{"compound": "TiCo4Ni3Si4", "space_group": "Pm, #6", "method": "PBEsol", "formation enthalpy [eV atom⁻¹]": -0.56}
{"compound": "rhombohedral elemental antimony", "space_group": "R-3m, #166", "system": "+2% biaxial strain in (0001), no Poisson relaxation", "method": "LDA", "E_strained − E_unstrained [meV atom⁻¹]": 9.069, "⟨σ∥⟩ (tension positive) [GPa]": 2.436}
{"compound": "LaRu3Si2", "space_group": "P6/mmm, #191", "method": "r2SCAN", "N(E) within ~0.2 eV of EF [states/eV per atom]": 0.750}
{"compound": "titanium orthosilicate", "space_group": "I41md, #109", "method": "r2SCAN0", "computed energy band gap [eV]": 4.49}
{"compound": "Sn2SeTe", "space_group": "R-3m", "method": "HSE06@PBE", "remark": "doubtful: the step to a band edge, which was taken from another method's bands, may not hold here", "computed energy band gap [eV]": 0.00}
{"compound": "Ba2Ag2CSe", "space_group": "P-6m2", "method": "PBE", "remark": "doubtful", "N(E) within ~0.2 eV of EF [states/eV per atom]": 0.105}
{"compound": "Pt4GeV", "space_group": "P-6m2, #187", "system": "-2.4% biaxial strain parallel to (0001)", "method": "PBEsol", "V/N [Å³/atom]": 14.5}
{"compound": "27R-carborundum", "system": "+1.2% biaxial strain parallel to (0001)", "method": "PBEsol", "electron effective mass [m0]": 0.39, "measured": "unstrained SiC (phase not stated): electron mass = 0.6 m_e"}
{"compound": "WMoN2", "space_group": "P-6m2, #187", "system": "+1% biaxial strain parallel to (0001)", "method": "PBE", "lowest zone-centre optic mode frequency (negative when imaginary) [cm-1]": 102.3}
{"compound": "LaLuAl2O6", "space_group": "I-42m, #121", "system": "under uniaxial strain of +3.6% in the [001] direction, other dimensions fixed", "method": "HSE06@PBE", "computed energy band gap [eV]": 5.34}
{"compound": "ScIn2AlO6", "space_group": "R3", "system": "+1% uniaxial strain along [1-100]", "method": "PBEsol", "remark": "doubtful: the differences between the cells may be largely numerical noise or rounding", "electron effective mass [m0]": 0.32}
{"compound": "cubic lead titanium oxide", "method": "revTPSS", "remark": "doubtful: it includes the strain energy of another functional's geometry", "formation enthalpy [eV atom⁻¹]": -2.33, "measured": "PbTiO3 (macedonite, P4mm): formation enthalpy = -1198.7 kJ/mol, or -2.4847 eV/atom (298.15 K)"}
{"compound": "lithium nitride hydride", "space_group": "I41/a, #88", "system": "-2% biaxial strain parallel to (100)", "method": "revPBE+D3(BJ)", "electron effective mass [m0]": 0.67}
{"compound": "beta-cristobalite-type GeO2", "space_group": "I-42d", "method": "r2SCAN+D3(BJ)-ATM", "computed minimum vertical band gap [eV]": 4.862, "measured": "GeO2 (rutile, P42/mnm): band gap = 4.68 eV"}
{"compound": "GeSb2Se2Te2", "system": "nanosheet, uniaxially strained by +1.5% along a shortest lattice vector", "method": "WC", "remark": "doubtful", "ionization energy [eV]": 5.82}
{"compound": "Mo3Ru3Al5", "space_group": "Cm, #8", "system": "+2.4% biaxial strain parallel to (001)", "method": "SCAN", "N(E) within ~0.4 eV of EF [states/eV per atom]": 0.680}
{"compound": "ZrGeTe", "space_group": "P4/nmm", "system": "+2.4% uniaxial strain along [001]", "method": "PBE+D3(BJ)", "remark": "without LO-TO splitting", "top zone-centre optical mode [cm-1]": 238}
{"compound": "WMoTe4", "system": "nanosheet, uniaxially strained by -1% along a shortest lattice vector", "method": "r2SCAN", "total DOS at the Fermi energy [states/eV per atom]": 0.160, "E_strained − E_unstrained [meV atom⁻¹]": 0.952, "uniaxial stress as force per unit width (positive for tension) [N/m]": -0.833}
{"compound": "ZrNbMo2", "space_group": "P2/m, #10", "method": "PBEsol", "lowest zone-centre optic mode frequency (negative when imaginary) [cm-1]": 137.2}
{"compound": "HfZrN2", "space_group": "R3m, #160", "method": "PBE", "remark": "doubtful: it includes the strain energy of another functional's geometry", "formation enthalpy [eV atom⁻¹]": -1.40}
{"compound": "La2FeAlO6", "space_group": "R-3, #148", "method": "rSCAN", "maximum spin magnetic moment on a single atom [Bohr magnetons]": 4.096}
{"compound": "V5Fe5Si6", "space_group": "Amm2, #38", "method": "PBE", "magnetic moment per atom [Bohr magnetons per atom]": 0.37}
{"compound": "Sn3Si", "space_group": "P-6m2", "method": "GFN1-xTB (tight binding)", "V/N [Å³/atom]": 30.4}
{"compound": "MgGeN2", "space_group": "P3m1", "system": "-1.5% uniaxial strain along [0001]", "method": "MACE-MPA-0 (machine-learned potential)", "E_strained − E_unstrained [meV atom⁻¹]": 2.063, "uniaxial normal stress (compression negative) [GPa]": -3.518}
{"compound": "bismuth trisulfide", "system": "nanosheet", "method": "PBE+D3(BJ)", "computed minimum vertical band gap [eV]": 1.466}
{"compound": "BaMnSb2", "space_group": "I4/mmm, #139", "system": "at a pressure of 2 GPa", "method": "PBEsol", "magnetic moment per atom [Bohr magnetons per atom]": 0.00}
{"compound": "WReS4", "space_group": "P-6m2", "system": "at 4.5 GPa", "method": "optB88-vdW", "computed energy band gap [eV]": 0.00}
{"compound": "Ru2Co", "space_group": "P-62m, #189", "method": "PBEsol", "V/N [Å³/atom]": 12.3}
{"compound": "NaLiNb2O6", "space_group": "R3", "system": "+0.75% shear strain between [0001] and [1-100]", "method": "MACE-MPA-0 (machine-learned potential)", "E_strained − E_unstrained [meV atom⁻¹]": 0.063, "shearing stress [GPa]": 0.225}
{"compound": "CdZnO2", "space_group": "Cm, #8", "system": "-3% biaxial strain in (001), no Poisson relaxation", "method": "PBEsol", "remark": "doubtful: this method may have relaxed the cell to another structure than the given one", "E_strained − E_unstrained [meV atom⁻¹]": 16.69, "⟨σ∥⟩ (tension positive) [GPa]": -4.482}
{"compound": "Se", "space_group": "C2/m", "method": "r2SCAN", "remark": "doubtful", "N(E) within ~0.2 eV of EF [states/eV per atom]": 0.129}
{"compound": "LaAg2In", "space_group": "Fm-3m, #225", "system": "+3% biaxial strain parallel to (110)", "method": "r2SCAN", "density [g/cc]": 8.129, "average nearest-neighbour interatomic distance [Å]": 3.058, "shortest In nearest-neighbour distance [Å]": 3.030, "maximum first-shell In–neighbour separation r_max [Å]": 3.266, "εzz (z normal to the (110) plane) [%]": -3.162}